First-principles data

With ωB97M-V//r2SCAN+rVV10, we obtain for the reaction Mo(CO)6 → Mo(CO)5* + CO at a full inhibitor layer of benzenethiol (bound by PhSH + OH* → C6H5S* + H2O; 2.7 per nm²) on amorphous Al2O3 with 7.2 OH per nm² (1.11 nm² cell) (remark: not checked against measurements; an unconfirmed saddle; one patch of a glass that a learned potential made; the slab has a lower form) a transition-state energy relative to the separated reactants of 1.67 eV and an activation energy from the adsorbed state of 2.58 eV. Calculations on the Hf atom adsorbed on Hf–Si-terminated C49-HfSi$_2$(001) (non-reconstructed surface) with GGA-PBEsol (remark: the same calculation in r2SCAN missed its lab check on pure metals' adatoms; its lowest form is Hf on Si's site plus Si adatom; a lower path may exist; uses lower magnetic states in which it wasn't relaxed; this ideal face wouldn't be stable in equilibrium) yield a hopping barrier along [100] of 1.23 eV, an activation energy Q for [100] diffusion, formation plus migration, at exact stoichiometry and 300 °C of 3.41 eV, an E$_{TS}$ − E(lowest metastable state) on the migration path along [100] of 1.04 eV, an energy difference ΔE (saddle point minus unreconstructed defect) for the [100] migration path of 1.18 eV, a diffusion barrier E$_m$ perpendicular to [100] of 3.18 eV and a total activation energy of diffusion (E$_{form}$ + E$_{mig}$), direction perpendicular to [100], stoichiometric crystal at 300 °C of 5.36 eV.